Computed values

Task: estimate the r2SCAN meta-GGA result for Ba2 Np1 O6 Rb3 in C2/m.
Answer: elastic constant (C44) 16.2 GPa, elastic constant (C55) 23.3 GPa, elastic constant (C66) 31.2 GPa, elastic constant (C15) 1.7 GPa, elastic constant (C25) -1.1 GPa and elastic constant (C35) -0.6 GPa

Task: estimate the HSE06 hybrid DFT result for Br4 Cl3 Ta3 Te1 in P3m1.
Answer: calculated least direct gap 1.55 eV, calculated band gap with spin-orbit coupling 1.55 eV and calculated least direct gap with spin-orbit coupling 1.55 eV

Q: What does r2SCAN meta-GGA give for N1 P1 Zn1 Zr1 in R-3m?
A: The field gradient Vzz (Zr) is 1.21 ×10²¹ V/m², the field gradient's asymmetry (Zr) is 0.00, the quadrupole coupling size (Zr) is 5.13 MHz, the highest NQR line (Zr) is 1.54 MHz, the field gradient Vzz (Zn) is 4.15 ×10²¹ V/m² and the field gradient's asymmetry (Zn) is 0.00.

Q: What does r2SCAN meta-GGA give for Fe2CuGa in I4/mmm?
A: The interband ε2 (0.5 eV) is 30, the interband ε2 (0.75 eV) is 30, the interband ε2 (1 eV) is 30, the interband ε2 (1.25 eV) is 23, the interband ε2 (1.5 eV) is 20 and the interband ε2 (2 eV) is 16.